Simulation summary

| Formula | Space group | System | Theory | Remark | Formation energy [eV per atom] |
|---|---|---|---|---|---|
| V4MoSi3 (vanadium molybdenum silicide) | No. 140 | - | SevenNet-l3i5 (machine-learned potential) | - | -0.5 |
| BaSr2FeO5 | Immm | spins ferromagnetic | DFT (PBEsol) | - | -2.4 |
| intermetallic SrAu2Ga2 | No. 129 | - | MACE-MPA-0 (machine-learned potential) | - | -0.6 |
| C10H8Br2Cl2N2Pt | No. 2 | - | HSE06+D3(BJ) | - | -0.1 |
| InPF6 | No. 148 | - | RPA@r2SCAN | - | -2.5 |
| W7Ge (tungsten germanide) | No. 139 | - | SOGGA11 | doubtful: it includes the strain energy of another functional's geometry | 0.2 |
| SbScO3 | R3m | - | MS2 | doubtful: it includes the strain energy of another functional's geometry | -2.5 |
| ZrGeSi4N8 | No. 82 | - | DFT (r2SCAN) | - | -1.0 |
| intermetallic Sc2FeAl4Sn2 | No. 139 | - | vdW-DF-cx | - | -0.5 |
| RbKZnS (rubidium potassium zinc sulfide) | No. 216 | - | DFT (r2SCAN) | - | -0.6 |
| Bi2STe2 | No. 10 | - | rev-vdW-DF2 | - | -0.3 |
| Ti3MoSe8 | P-3m1 | - | hybrid DFT (HSE06) | doubtful: it includes the strain energy of another functional's geometry | -1.0 |